Computed values

compound & space group & case & theory & remark & result \\
\hline
SnAg$_{3}$ & No. 59 & D0a, b < c < a, (001)[010] shear, other stress components relaxed & r2SCAN & - & true (Cauchy) shear stress when sheared by 13.1% 2.41 GPa; true (Cauchy) shear stress when sheared by 14% 2.24 GPa \\
CoSi$_{2}$ & No. 225 & cubic fluorite, shear plane (110), shear direction [1$\bar{1}$0], all other σ$_{ij}$ = 0 & RPBE & past the first instability in r2SCAN & true (Cauchy) shear stress when sheared by 21% 9.34 GPa; true (Cauchy) shear stress when sheared by 24.5% 11.0 GPa; true (Cauchy) shear stress when sheared by 28% 12.8 GPa; true (Cauchy) shear stress when sheared by 31.5% 15.3 GPa; true (Cauchy) shear stress when sheared by 35% 17.7 GPa; true (Cauchy) shear stress when sheared by 38.5% 20.0 GPa \\
Ga$_{2}$O$_{3}$ & No. 167 & α-Al2O3 structure type, shear plane (0001), shear direction [1$\bar{1}$00], other σ$_{ij}$ = 0 & r2SCAN & - & true (Cauchy) shear stress when sheared by 15.8% 9.42 GPa; true (Cauchy) shear stress when sheared by 17.5% 9.65 GPa; true (Cauchy) shear stress when sheared by 21% 9.74 GPa; true (Cauchy) shear stress when sheared by 24.5% 9.62 GPa; true (Cauchy) shear stress when sheared by 28% 9.31 GPa \\
Ti5Si3 & P63/mcm & Mn5Si3-type structure, in shear on (01-10) along [2-1-10], other stresses relaxed & PBEsol & - & true (Cauchy) shear stress when sheared by 30.2% 21.1 GPa; true (Cauchy) shear stress when sheared by 30.6% 21.7 GPa \\